A titanium interstitial in β-trisilicon tetranitride was studied in DFT-HSE06 (remark: a lower state may be missing; this method missed its lab check), where its highest stable charge equals 2 e.
Within DD-RSH-CAM, a carbon interstitial in α-diarsenic triselenide (remark: a lower state may be missing; a further charge may be stable; this method missed its lab check) is found to have a highest stable charge of 2 e and a lowest stable charge of -2 e.
A carbon interstitial in 2H-molybdenum(IV) selenide in P63/mmc was studied in DD-RSH-CAM (remark: a lower state may be missing; this method missed its lab check), where its highest stable charge equals 0.00 e and its lowest stable charge equals -2 e.
An iron interstitial in cubic gallium monoarsenide was studied in DFT-HSE06 (remark: a lower state may be missing; a charge may not be stable; a further charge may be stable; this method missed its lab check), where its highest stable charge equals 2 e.